DFT results

rev-vdW-DF2 predicts that an ordered monolayer of the phosphonic acid C2H7O3P (R-PO(OH)2 → RPO3H* + ½ H2, R = ethyl) on clean Ta(110) single-crystal surface (4.35 molecules per nm², 1 per cell) (remark: not checked against measurements) has a reaction energy per molecule (from the uncoated surface and the gas, negative if favourable) of -3.14 eV, a reaction energy per area (from the uncoated surface and the gas, negative if favourable) of -13.7 eV/nm² and a work function of the uncoated surface of 5.01 eV.
optB88-vdW on rev-vdW-DF2 geometries gives an ordered monolayer of the amine C10H6F17N (R-NH2 → RNH2*, R = 1H,1H,2H,2H-perfluorodecyl) on clean wurtzite ZnO(10-10) (2.98 molecules per nm², 1 per cell) (remark: not checked against measurements) a reaction energy per molecule (from the uncoated surface and the gas, negative if favourable) of -2.71 eV.
r2SCAN+rVV10 on rev-vdW-DF2 geometries gives an ordered monolayer of the phosphonic acid C12H27O3P (R-PO(OH)2 → RPO3* + H2, R = dodecyl) on clean Al(111) single-crystal surface (4.84 molecules per nm², 1 per cell) (remark: not checked against measurements; a thicker slab binds a little more weakly; the molecules pull a cation off the surface, and may etch it) a reaction energy per molecule (from the uncoated surface and the gas, negative if favourable) of -4.97 eV.
BEEF-vdW on rev-vdW-DF2 geometries predicts that an ordered monolayer of the sulfonic acid C10H5F17O3S (R-SO3H → RSO3* + H*, R = 1H,1H,2H,2H-perfluorodecyl, H* on a surface anion) on bare GaN(10-10) (2.43 molecules per nm², 2 per cell) (remark: not checked against measurements) has a reaction energy per molecule (from the uncoated surface and the gas, negative if favourable) of -4.26 eV.
BEEF-vdW on rev-vdW-DF2 geometries predicts that an ordered monolayer of the amine C6H7N (R-NH2 → RNH2*, R = phenyl) on bare hexagonal La2O3(0001) (3.74 molecules per nm², 2 per cell) (remark: not checked against measurements) has a reaction energy per molecule (from the uncoated surface and the gas, negative if favourable) of -0.73 eV.
r2SCAN+rVV10 on rev-vdW-DF2 geometries gives an ordered monolayer of the alkyne C20H38 (R-C≡CH → RCC* + ½ H2, R = octadecyl) on clean Ni(111) single-crystal surface (3.85 molecules per nm², 1 per cell) (remark: not checked against measurements) a reaction energy per molecule (from the uncoated surface and the gas, negative if favourable) of -3.41 eV and a work function of the uncoated surface of 5.00 eV.
optB88-vdW on rev-vdW-DF2 geometries gives an ordered monolayer of the phosphonic acid C12H27O3P (R-PO(OH)2 → RPO3H* + H*, R = dodecyl, H* on a surface anion) on bare monoclinic ZrO2(001) substrate (2.48 molecules per nm², 2 per cell) (remark: not checked against measurements; the surface may rebuild to a lower form; protons moved, so the layer isn't quite the equation's product; includes a rearrangement of the surface) a reaction energy per molecule (from the uncoated surface and the gas, negative if favourable) of -4.90 eV.
r2SCAN+rVV10 on rev-vdW-DF2 geometries predicts that an ordered monolayer of the phosphonic acid C11H23O3P (R-PO(OH)2 → RPO3H* + H*, R = undec-10-enyl, H* on a surface anion) on bare monoclinic HfO2(001) substrate (3.79 molecules per nm², 1 per cell) (remark: not checked against measurements; the surface may rebuild to a lower form; includes a rearrangement of the surface) has a reaction energy per molecule (from the uncoated surface and the gas, negative if favourable) of -4.64 eV.